First-principles data

## alpha-quartz silica, B_Si–N_O center, charge +1, C1 symmetry, local vibrational mode: the highest of 3
DFT (r2SCAN) results
remark: its lab check passed, but had no case like this
change in harmonic wavenumber when the defect's boron-11 atom is replaced by boron-10: 47.5 cm-1